Within DFT (r2SCAN), the H-B pair (H_i–B_Ga) in wurtzite GaN (charge +1, Cs symmetry, local vibrational mode: the 11th highest of 13, in a phonon gap) (remark: its lab check passed, but had no case like this) is found to have a ν_harm of 430 cm^-1 and a harmonic local-mode frequency with boron-10 substituted for the defect's boron-11 atom of 434 cm^-1.

Within DFT (r2SCAN), an In atom (bonded to 5 O; to 6 O without the defect; 2.35 Å from the defect) at an O vacancy (charge +2; the missing O was bonded to 2 In and 1 Ga; nearest metals In at 2.1 Å, In at 2.4 Å, Ga at 2.6 Å, Ga at 3.6 Å and In at 3.7 Å) in amorphous ternary oxide containing indium and gallium in a mole ratio of 1 to 1 (remark: such values missed their lab check, which had only other elements; a learned potential made the glass; includes a lasting rearrangement of the glass) is found to have a ¹¹⁵In nuclear quadrupole coupling constant (C_Q) of 209 MHz and a quadrupole asymmetry parameter η of 0.38.

N2 adsorbed on α-cristobalite SiO2(101) with 4.9 single silanols per nm² (coverage 0.61 per nm², intact) was studied in rev-vdW-DF2//r²SCAN+rVV10 (remark: the same calculation in r2SCAN+rVV10 missed its lab check), where its adsorption energy (negative if bound) equals -0.14 eV.

an isolated Cu adatom on 2 ML of pseudomorphic Cu on Ru(0001) was studied in DFT (PBEsol) (remark: the same calculation in r2SCAN+rVV10 missed its lab check on metal adatoms; the added element's arrangement is assumed), where its E_ads (vs. isolated atom, negative = bound) equals -3.062 eV.

Within ωB97M-V//ωB97X-D3(BJ), the gas-phase dissociative electron attachment e⁻ + SiMe2(OSiMe3)2 → (CH3)3SiOSi(CH3)OSi(CH3)3 + CH3⁻ (parent molecule: octamethyltrisiloxane) (remark: not checked against measurements) is found to have a thermochemical threshold at 0 K of 4.11 eV.

Within rev-vdW-DF2, HfI4 on clean NiSi(010) (Pnma setting, b the shortest axis) (non-dissociative adsorption, θ = 0.89 nm⁻²) (remark: not checked against measurements; may include a relaxation of the slab itself; partly dissociated, with a bond stretched by over 18%; the thin slab distorts; the surface is metastable, as it has a lower form; at best metastable, as a reacted form is lower in r2SCAN+rVV10) is found to have an adsorption energy (negative if bound) of -2.60 eV.

Within HSE06 ΔSCF on r²SCAN geometries, an In atom (with a share of the trapped electrons; neighbours O at 2.21, 2.23, 2.29, 2.33 and 2.60 Å; nearest metal Ga at 2.60 Å; 1.83 Å from the defect) at an O vacancy holding one H (charge -1; as H on metal; the missing O was bonded to 2 In and 1 Ga; nearest metals Ga at 1.5 Å, In at 1.8 Å, In at 2.3 Å, Zn at 3.1 Å and Zn at 3.2 Å) in melt-quenched amorphous InGaZnO4 (quench rate 3 K/ps) (remark: not checked against measurements; a learned potential made the glass; it may ionize in a larger cell; metals trap two of the electrons, and in HSE06 such forms are almost never as stable as charge +1; without the cell's charged background, about 0.2 eV higher per unit of positive charge) is found to have an EB(In 3d) − ⟨EB(In 3d, defect-free film)⟩ of -0.36 eV.

Within DFT (PBEsol), MgO (rock salt) (film orientation: (001), in-plane lattice: clamped to NbN, space group: I4/mmm, axes: pseudocubic with a ≤ b) (remark: not checked against measurements) is found to have a unit cell parameter a of 4.381 Å, a unit-cell dimension b of 4.381 Å, a c of 4.117 Å and a formula-unit volume of 19.76 Å³.